First-principles data

Crystal, Symmetry, Method, Remark, Result
LiCd2AlO4, "I-42m, tetragonal", MACE-MPA-0 (machine-learned potential), -, Voigt–Reuss–Hill shear modulus 31.55 GPa; Young's modulus E in the Hill approximation 83.79 GPa; C11 101.2 GPa; C12 58.59 GPa; C13 75.32 GPa; C33 124.5 GPa
YSc2InN4, "R3m, rhombohedral", MACE-MPA-0+D3(BJ) (machine-learned potential), -, Voigt–Reuss–Hill shear modulus 123.4 GPa; Young's modulus E in the Hill approximation 302.5 GPa; C11 372.5 GPa; C12 109.7 GPa; C13 92.94 GPa; C33 324.3 GPa
W2CuRuIr2Rh2, "C222, orthorhombic", MACE-MPA-0 (machine-learned potential), -, Voigt–Reuss–Hill shear modulus 158.2 GPa; Young's modulus E in the Hill approximation 407.0 GPa; highest Γ-point phonon frequency of the simulation cell 218.0 cm⁻¹; excess enthalpy over a mechanical mixture of I-4m2 WCuIrRh and I-4m2 WRuIrRh 10.39 meV atom⁻¹; Voigt-Reuss-Hill Poisson ratio ν_VRH 0.286; isotropic aggregate V_P 5.707 km s⁻¹
B4PAs2Sb, Pmm2, PET-OMAD-S (machine-learned potential), -, Voigt–Reuss–Hill shear modulus 100.5 GPa; Young's modulus E in the Hill approximation 240.9 GPa; Voigt-Reuss-Hill Poisson ratio ν_VRH 0.198; empirical Vickers hardness estimate 15.18 GPa; isotropic aggregate V_P 7.219 km s⁻¹; shear sound speed (polycrystalline) 4.429 km s⁻¹
ordered Ti2Mg0.75Cd0.25, "C2/m, monoclinic", DFT (PBEsol), -, Voigt–Reuss–Hill shear modulus 42.40 GPa; Young's modulus E in the Hill approximation 108.5 GPa; highest Γ-point phonon frequency of the simulation cell 337.1 cm⁻¹; excess enthalpy over a mechanical mixture of I4/mmm Ti2Mg and I4/mmm Ti2Cd -10.97 meV atom⁻¹; Voigt-Reuss-Hill Poisson ratio ν_VRH 0.280; isotropic aggregate V_P 5.644 km s⁻¹
Cs2Pd2CoS4, "Fmmm, orthorhombic", MACE-MPA-0 (machine-learned potential), -, Voigt–Reuss–Hill shear modulus 7.01 GPa; Young's modulus E in the Hill approximation 18.01 GPa; Voigt-Reuss-Hill Poisson ratio ν_VRH 0.285; isotropic aggregate V_P 2.290 km s⁻¹; shear sound speed (polycrystalline) 1.255 km s⁻¹; elastic-constant Debye temperature T_D 137.8 K
Ga4Sn, "C2/m, monoclinic", PET-OMat-S (machine-learned potential), doubtful: it relaxed to a cell whose proportions differ from the given one's by over 8%, Voigt–Reuss–Hill shear modulus 5.35 GPa; Young's modulus E in the Hill approximation 15.39 GPa; Voigt-Reuss-Hill Poisson ratio ν_VRH 0.439; isotropic aggregate V_P 2.853 km s⁻¹; shear sound speed (polycrystalline) 0.943 km s⁻¹; elastic-constant Debye temperature T_D 114.1 K
Ta2VMo2, "R-3m, rhombohedral", PET-MAD-S 1.6 (machine-learned potential), -, Voigt–Reuss–Hill shear modulus 67.71 GPa; Young's modulus E in the Hill approximation 179.4 GPa; C11 257.6 GPa; C12 127.6 GPa; C13 123.5 GPa; C33 268.3 GPa
CsMgAgSe2, Cmme, DFT (PBEsol), -, Voigt–Reuss–Hill shear modulus 9.76 GPa; Young's modulus E in the Hill approximation 25.27 GPa; Voigt-Reuss-Hill Poisson ratio ν_VRH 0.295; isotropic aggregate V_P 2.636 km s⁻¹; shear sound speed (polycrystalline) 1.422 km s⁻¹
CdAlPS, R3m, MACE-MPA-0+D3(BJ) (machine-learned potential), -, Voigt–Reuss–Hill shear modulus 24.42 GPa; Young's modulus E in the Hill approximation 66.44 GPa; C11 122.5 GPa; C12 59.91 GPa; C13 54.16 GPa; C33 131.1 GPa
TiPd5Zn, "P4/mmm, tetragonal", PET-OMat-S (machine-learned potential), -, Voigt–Reuss–Hill shear modulus 51.04 GPa; Young's modulus E in the Hill approximation 136.0 GPa; C11 201.1 GPa; C12 99.26 GPa; C13 118.4 GPa; C33 150.9 GPa
ordered In0.5GaAl0.5O3, "P1, triclinic", DFT (PBEsol), -, Voigt–Reuss–Hill shear modulus 73.81 GPa; Young's modulus E in the Hill approximation 195.1 GPa; highest Γ-point phonon frequency of the simulation cell 740.1 cm⁻¹; excess enthalpy over a mechanical mixture of R-3 In3AlO6 and R-3 Ga3AlO6 23.16 meV atom⁻¹; Voigt-Reuss-Hill Poisson ratio ν_VRH 0.322; isotropic aggregate V_P 6.837 km s⁻¹
AgBTe2, I-42d, SevenNet-l3i5 (machine-learned potential), -, Voigt–Reuss–Hill shear modulus 15.48 GPa; Young's modulus E in the Hill approximation 41.22 GPa; C11 58.79 GPa; C12 34.33 GPa; C13 33.37 GPa; C33 48.72 GPa
Hf2InN, "R3m, rhombohedral", MACE-MPA-0 (machine-learned potential), -, Voigt–Reuss–Hill shear modulus 76.90 GPa; Young's modulus E in the Hill approximation 198.0 GPa; C11 243.2 GPa; C12 85.99 GPa; C13 117.9 GPa; C33 276.9 GPa
ScTi5W2Zn4, I4/mmm, PET-OMat-S (machine-learned potential), -, Voigt–Reuss–Hill shear modulus 47.37 GPa; Young's modulus E in the Hill approximation 124.6 GPa; highest Γ-point phonon frequency of the simulation cell 273.1 cm⁻¹; Voigt-Reuss-Hill Poisson ratio ν_VRH 0.315; isotropic aggregate V_P 4.777 km s⁻¹; shear sound speed (polycrystalline) 2.483 km s⁻¹
CaAs2S4, "R-3m, rhombohedral", rev-vdW-DF2, -, Voigt–Reuss–Hill shear modulus 27.09 GPa; Young's modulus E in the Hill approximation 66.90 GPa; C11 106.2 GPa; C12 33.82 GPa; C13 21.34 GPa